Computed values

r²SCAN predicts that α-In2Se3-type In2SSe2 QL, atomic order Se-In-S-In-Se (bottom first) (in a form with sixfold metals and the middle anion centred (AbCaB), on its own relaxed lattice) (remark: not checked against measurements) has an energy relative to the polar form of 182.10 meV per 5-atom cell.
HSE06 on r²SCAN+rVV10 geometries predicts that an α-In2Se3-type monolayer of Al2S2Se (S-Al-S-Al-Se from the bottom) (the polar form is the one with its fourfold metal below, in a form with sixfold metals and the middle anion centred (AbCaB), on the polar form's lattice) (remark: not checked against measurements) has an energy relative to the polar form of 383.14 meV per 5-atom cell.
LDA gives an α-In2Se3-type monolayer of Al2SSe2 (S-Al-Se-Al-Se from the bottom) (the polar form is the one with its fourfold metal below, in a form with the polarity reversed, on its own relaxed lattice) (remark: not checked against measurements) an energy relative to the polar form of 53.97 meV per 5-atom cell.